Computed values

hybrid DFT (HSE06) gives Ca4OF6 (P42/nmc) a calculated electronic band gap of 6.46 eV. DFT (r2SCAN) predicts that CdUO4 (R-3m) has a calculated electronic band gap of 2.26 eV.